Computed values

hexagonal MgLi2As2 (P6_3mc, #186) by r²SCAN+rVV10 → enthalpy of formation -0.60 eV per atom
orthorhombic Hg2PoTe (110) surface (Cmmm, #65) by r²SCAN+rVV10 → surface energy γ 0.13 J/m2